AcLiP4O12 (space group C2/c, #15) | DFT-r2SCAN | nearest-neighbour P–O distance: 1.48 Å | nearest-neighbour Li–O distance: 1.94 Å | nearest-neighbour Ac–O distance: 2.51 Å
SnAg5Mg (space group C2/c, #15) | DFT-r2SCAN | nearest-neighbour Mg–Ag distance: 2.75 Å | nearest-neighbour Ag–Sn distance: 2.77 Å | nearest-neighbour Ag–Ag distance: 2.82 Å